Crystal, Space group, Theory, Result
CsLa3SnTe3, No. 11, HSE06, calculated direct gap E_g^dir 0.21 eV
LaRh3O6, No. 12, HSE06, calculated direct gap E_g^dir 3.46 eV
LiCd2Zn2AlS6, No. 122, HSE06, calculated direct gap E_g^dir 3.37 eV
Ag2CdSnTe2Se2, Fmm2, HSE06, calculated direct gap E_g^dir 0.41 eV
Ag3TaO4, No. 217, HSE06, calculated direct gap E_g^dir 1.24 eV; calculated E_g (with SOC) 1.23 eV
RaCd2As2, Pnma, HSE06, calculated direct gap E_g^dir 0.51 eV
As6S5, No. 1, HSE06, calculated direct gap E_g^dir 2.36 eV
K2LiCrF6, No. 225, r2SCAN+U, calculated direct gap E_g^dir 4.16 eV
CaY2O4, No. 227, HSE06, calculated direct gap E_g^dir 5.93 eV
AlCrV2O6, No. 73, HSE06, calculated direct gap E_g^dir 2.79 eV; ΔE vs. competing phases 33 meV/atom
calcium thiosilicate (Ca2SiS4), No. 11, HSE06, calculated direct gap E_g^dir 3.86 eV
palmierite-type Ba3Nb2O8, -, HSE06, calculated direct gap E_g^dir 6.22 eV; calculated E_g (with SOC) 6.14 eV